Computed values

| Crystal | Symmetry | System | Functional | Remark | E_form [eV atom⁻¹] | expt. |
|---|---|---|---|---|---|---|
| A15 Nb3Ga | - | - | PET-OMat-S (machine-learned potential) | - | -0.17 | - |
| ordered Zr0.5Ti0.5Si | #31 | - | LDA | doubtful: it includes the strain energy of another functional's geometry | -0.92 | - |
| CaF2-type CoSi2 | - | - | PBE | doubtful: it includes the strain energy of another functional's geometry | -0.45 | formation enthalpy = -24.6 kcal/mol (298 K) |
| Li6MnCl8 | #225 | - | PBE | - | -1.71 | - |
| MgZnTi2O6 | #146 | - | LDA | doubtful: it includes the strain energy of another functional's geometry | -3.01 | - |
| Ni3Cu3Sn2 | #187 | - | r²SCAN | doubtful: it includes the strain energy of another functional's geometry | -0.06 | - |
| Tl4C2TeS | R3m | - | PBEsol | - | 0.85 | - |
| MgZn3Sn2O8 | #166 | - | MACE-MPA-0 (machine-learned potential) | - | -1.77 | - |
| Pt2Mo-type VNi2 | - | - | r²SCAN | - | -0.23 | - |
| Pb3Si2GeCl18 | #155 | - | LDA | doubtful: it includes the strain energy of another functional's geometry | -1.21 | - |
| alpha-NaS | P-62m | - | PET-OMAD-S+D3(BJ) (machine-learned potential) | - | -0.97 | formation enthalpy = -201.3 kJ/mol (298 K) |
| GaAlO3 | R-3 | - | revPBE | doubtful: it includes the strain energy of another functional's geometry | -2.23 | - |
| TlGaGe2Te2 | #160 | two-dimensional structure, layer number N = 1 | PET-OMAD-S+D3(BJ) (machine-learned potential) | - | 0.04 | - |
| AuAg9In2 | #123 | - | PW91 | - | -0.04 | - |
| AlIn2GaTe4 | I222 | - | PET-OMAD-S (machine-learned potential) | - | -0.16 | - |
| Bi6Te6SeS2 | - | sheet | PBE | - | -0.29 | - |
| MnVCS | #156 | - | PBE | doubtful: it includes the strain energy of another functional's geometry | -0.26 | - |
| TaNbW2SSe7 | #6 | - | r2SCAN+D3(BJ) | - | -0.81 | - |
| ordered GaTe0.25Se0.75 | #10 | two-dimensional structure, layer number N = 1 | PET-OMAD-S+D3(BJ) (machine-learned potential) | - | -0.34 | - |
| Ag2S | #63 | - | PET-OMat-S+D3(BJ) (machine-learned potential) | - | -0.08 | Ag2S (acanthite, P21/c): formation enthalpy = -32.6 kJ/mol (298.15 K) |
| Ta2Nb2C3N | #156 | - | PBEsol | - | -0.76 | - |
| PtMo3Te4Se4 | #6 | - | vdW-DF | doubtful: it includes the strain energy of another functional's geometry | -0.19 | - |
| TaNbTeSe7 | #1 | - | PBEsol | - | -0.53 | - |
| LaNiSi2 | #63 | - | PBE | - | -0.82 | - |